Compound & System & Method & Distance from the W solute to the nearest Si atom [Å] & Distance from the W solute to the nearest Co atom [Å] & Bader charge of solute W [e] & m$_{Hirshfeld}$ of the W solute [Bohr magnetons] & Voronoi cell volume of the W solute [Å3] \\
\hline
W substituting for Co at the Σ3 (112)[1$\bar{1}$0] symmetric tilt boundary in fluorite CoSi$_2$ & most stable site, one solute atom per 1.04 nm² & r²SCAN & 2.46 & 3.29 & -0.10 & 0.00 & 14.9 \\